## a-InGaZnO4 (cooling rate 3 K/ps), O atom (bonded to 2 Ga and 2 Zn; 3.95 Å from the defect) at an O vacancy holding one H (charge -1; as H on metal; the missing O was bonded to 1 In, 1 Ga and 1 Zn; nearest metals Ga at 1.6 Å, In at 1.9 Å, Zn at 1.9 Å, Ga at 3.2 Å and In at 3.5 Å)
DFT (r2SCAN) results
remark: not checked against measurements; a learned potential made the glass; metals trap two of the electrons, and in HSE06 such forms are almost never as stable as charge +1; includes a lasting rearrangement of the glass; without the cell's charged background, about 0.2 eV higher per unit of positive charge; with the core hole its sign may differ
initial-state O 1s binding-energy shift (relative to its element's mean in the defect-free film): 0.72 eV
initial-state O 1s binding-energy shift (relative to the same atom without the defect): 0.04 eV